r²SCAN+rVV10 run on Cs₂Te₅ [C2/m] finished: net magnetic moment μ = 0.00 Bohr magnetons per atom
optB86b-vdW run on Zr₂PTe₂ [P3̄m1] finished: net magnetic moment μ = 0.00 Bohr magnetons per atom
r²SCAN+rVV10 run on KP₈ [P2/c] finished: net magnetic moment μ = 0.00 Bohr magnetons per atom
optB86b-vdW run on BaRu₂P₂ [I4/mmm] finished: net magnetic moment μ = 0.00 Bohr magnetons per atom
r²SCAN+rVV10 run on o-silicon diphosphide [Pnma] finished: net magnetic moment μ = 0.00 Bohr magnetons per atom
r²SCAN run on KZrS₂ [P6₃/mmc] finished: net magnetic moment μ = 0.00 Bohr magnetons per atom
r²SCAN run on CsPd₃HgO₂ [R3̄m] finished: net magnetic moment μ = 0.00 Bohr magnetons per atom
r²SCAN+rVV10 run on Ta4SiTe4 [P4/mcc] finished: net magnetic moment μ = 0.00 Bohr magnetons per atom
r²SCAN run on Na₂CaHfO₄ [Cm] finished: net magnetic moment μ = 0.00 Bohr magnetons per atom
r²SCAN+rVV10 run on Ca₂VN₃ [Cmc2₁] finished: net magnetic moment μ = 0.00 Bohr magnetons per atom
r²SCAN run on KAlO₂ (potassium aluminate) [I4̄2d] finished: net magnetic moment μ = 0.00 Bohr magnetons per atom
r²SCAN run on Li₂MnInO₄ [P4/mmm] finished: net magnetic moment μ = 0.00 Bohr magnetons per atom
GGA-PBE run on Nb2Se3S3 [Pm] finished: net magnetic moment μ = 0.00 Bohr magnetons per atom
r²SCAN run on Ba₆AgInN₂ [Cm] finished: net magnetic moment μ = 0.07 Bohr magnetons per atom
r²SCAN run on OsOCl₂ [Immm] finished: net magnetic moment μ = 0.00 Bohr magnetons per atom
r²SCAN+rVV10 run on Na₂LiSbSe₃ [Pna2₁] finished: net magnetic moment μ = 0.00 Bohr magnetons per atom
HSE run on LaCd₂SbO₆ [Cm] finished: net magnetic moment μ = 0.00 Bohr magnetons per atom
r²SCAN run on SrPb₂S₃ [P3̄m1] finished: net magnetic moment μ = 0.00 Bohr magnetons per atom
r²SCAN+rVV10 run on N2O5 [C2/c] finished: net magnetic moment μ = 0.00 Bohr magnetons per atom
r²SCAN+rVV10 run on hexagonal cesium cadmium chloride [P6₃/mmc] finished: net magnetic moment μ = 0.00 Bohr magnetons per atom
r²SCAN+rVV10 run on Th₂OsSi₃ [Imm2] finished: net magnetic moment μ = 0.00 Bohr magnetons per atom
r²SCAN run on NaBi₃O₄I₂ [Amm2] finished: net magnetic moment μ = 0.00 Bohr magnetons per atom
rev-vdW-DF2 run on SnICl [Pnma] finished: net magnetic moment μ = 0.00 Bohr magnetons per atom
r²SCAN+rVV10 run on Ag₃TeI [R3] finished: net magnetic moment μ = 0.00 Bohr magnetons per atom
GGA-PBEsol run on LaPt₂Zn₂ [I4/mmm] finished: net magnetic moment μ = 0.00 Bohr magnetons per atom
r²SCAN run on MnRhZn₂ [Fm3̄m] finished: net magnetic moment μ = 0.00 Bohr magnetons per atom
r²SCAN run on ThZnAsN [R-3m] finished: net magnetic moment μ = 0.00 Bohr magnetons per atom
vdW-DF3-opt2 run on K₃HTe [Pm3̄m] finished: net magnetic moment μ = 0.00 Bohr magnetons per atom
r²SCAN run on PbPtO₃ [Cmcm] finished: net magnetic moment μ = 0.00 Bohr magnetons per atom
r²SCAN run on Ti₂TaAgCd [Fmm2] (remark: the magnetic order is undecided) finished: net magnetic moment μ = 0.01 Bohr magnetons per atom
r²SCAN+U run on CaFeO3 [R-3c] finished: net magnetic moment μ = 0.80 Bohr magnetons per atom
r²SCAN+rVV10 run on Hf₄NiP₂Te₂ [P3̄m1] finished: net magnetic moment μ = 0.00 Bohr magnetons per atom